DFT results

DFT (r2SCAN) predicts that an excess Ca atom in non-crystalline Si3N4 (ground-state site in each structural model, averaged over models) (remark: not checked against measurements; a learned potential made the glass; the guest binds to a flaw of the glass in some cells; a charge between them is left out, as it didn't stay on the guest) has a transition level (2+/0) above E_v of 1.39 eV.

rev-vdW-DF2 predicts that substitutional Pt on the Mo site in freestanding 2H-MoTe2 monolayer (remark: such values missed their lab check) has a double donor level (2+/1+) above E_v of -0.28 eV, a double donor level (2+/1+) below E_c of 1.39 eV, a vacuum-aligned ε(+2/+1) of -5.36 eV, a donor level (1+/0) above E_v of 0.21 eV, a donor level (1+/0) below E_c of 0.90 eV and a vacuum-aligned ε(+1/0) of -4.87 eV.

hybrid DFT (HSE06) gives a Cl–vacancy defect pair (Cl_C–Vac_C) in 4H-carborundum (both defect sites at hexagonal (h) C positions, net magnetization 0 μB in charge state +1 and 1 μB in charge state 0) a donor level (1+/0) above E_v of 2.55 eV and a donor level (1+/0) below E_c of 0.59 eV.

DD-RSH-CAM gives B in an interstitial position (B_i) in alpha-trisilicon tetranitride [P31c, no. 159] (remark: a lower state may be missing; the guest may have taken a host atom's site; this method missed its lab check) a double donor level (2+/1+) above E_v of 2.90 eV, a double donor level (2+/1+) below E_c of 4.35 eV, a transition level (1+/1-) above E_v of 4.18 eV and a transition level (1+/1-) below E_c of 3.07 eV.

r²SCAN+rVV10 gives Zn_BV_N in an unsupported honeycomb BN monolayer (h-BN) (remark: such values missed their lab check) an acceptor level (0/1-) above E_v of 4.23 eV and a vacuum-aligned ε(0/-1) of -1.82 eV.

r²SCAN with HSE06 band edges gives Ta on Si's site in zinc-blende GeSi [F-43m] (remark: spin-orbit coupling matters here, and is left out; less sure for a partly filled d or f shell) an acceptor level (0/1-) above E_v of 0.79 eV and an acceptor level (0/1-) below E_c of 0.31 eV.

DFT (r2SCAN) gives a substitutional Cu impurity at the Ga site (Cu_Ga) in beta-gallia [C2/m, no. 12] (most favourable atomic arrangement for each defect charge) (remark: one charge would lose its carrier to a band; not checked against measurements) a donor level (1+/0) above E_v of -0.13 eV, a pressure coefficient of ε(+1/0) − E_V of -1 meV/GPa and a d(E_C − E_T)/dp, +1/0 level of 46 meV/GPa.

hybrid DFT (HSE06) gives Mo in an interstitial position (Mo_i) in zircon-type hafnium(IV) silicate (remark: a lower state may be missing; less sure for a partly filled d or f shell; the host's gap may be too narrow; this method missed its lab check) a donor level (1+/0) above E_v of 5.05 eV, a donor level (1+/0) below E_c of 2.17 eV, a transition level (0/2-) above E_v of 5.70 eV, a transition level (0/2-) below E_c of 1.51 eV, a transition level (2-/4-) above E_v of 6.36 eV and a transition level (2-/4-) below E_c of 0.85 eV.

In the lab, Si (Fd-3m) shows a defect level above the valence band of 0.34 eV (for Pd, acceptor) and a defect level below the conduction band of 0.22 eV (single crystal, for Pd, acceptor). DD-r²SCAN gives a substitutional Pd impurity (Pd_Si) in Si (elemental silicon) (total magnetization (μB): 0 for q = 0, 1 for q = -1) (remark: the spin is unsure) an acceptor level (0/1-) above E_v of 0.85 eV and an acceptor level (0/1-) below E_c of 0.29 eV.

G0W0@r²SCAN + r²SCAN relaxation energies predicts that Ta in an interstitial position (Ta_i) in Ge (germanium) (remark: an unsure finite-size correction; a lower state may be missing; spin-orbit coupling matters here, and is left out; less sure for a partly filled d or f shell; not converged with the cell's size; not checked against measurements) has a donor level (1+/0) above E_v of 0.60 eV.

hybrid DFT (HSE06) gives Rh in an interstitial position (Rh_i) in GaN (gallium mononitride) (μ_tot(q = 0) = 1 μB, μ_tot(q = -1) = 0 μB, q = 0 in a metastable atomic configuration) an acceptor level (0/1-) above E_v of 2.53 eV and an acceptor level (0/1-) below E_c of 0.69 eV.

G0W0@r²SCAN + r²SCAN relaxation energies predicts that Ar in an interstitial position (Ar_i) in ZrO2 (zirconium oxide) [Pca21, no. 29] (remark: the carriers may be the host's own; a lower state may be missing; a charge may not be stable; the host's gap may be too narrow; the carriers probably lie mostly on the host's atoms; not converged with the cell's size; not checked against measurements) has an acceptor level (0/1-) above E_v of 4.86 eV and a double acceptor level (1-/2-) above E_v of 4.79 eV.